Simulation summary

Within optB88-vdW//rev-vdW-DF2, the reaction CH2CHCC* → CHCHCC* + H* on Mo(111) (remark: not checked against measurements) is found to have a reaction energy at infinite separation of the adsorbed species of -0.25 eV.
Within RPBE//rev-vdW-DF2, the reaction Ru(acac)2* → Ru(CH3C(O)CHC(CH2)O)(acac)* + H* on Ru(10-15) (acac: acetylacetonate) (remark: this method puts whole depositions too far uphill) is found to have a reaction energy at infinite separation of the adsorbed species of -0.59 eV.
The reaction O-[C3H9Si]* + Mo(NMe2)4 → O-Mo(NMe2)3* + [C3H9Si]NMe2 (Mo(NMe2)4 = tetrakis(dimethylamido)molybdenum) at a full inhibitor layer of (dimethylamino)trimethylsilane (bound by SiMe3(NMe2) + H* → SiC3H9* + C2H7N; 2.8 per nm²), less one molecule per cell, on amorphous SiO2 film surface with an areal OH density of 4.1/nm² (surface cell area 1.45 nm²) was studied in HSE06-D3(BJ)//r2SCAN+rVV10 (remark: not checked against measurements; one patch of a glass that a learned potential made; the separated products may be too high; the slab has a lower form), where its overall reaction energy, separated reactants to separated products equals 0.37 eV.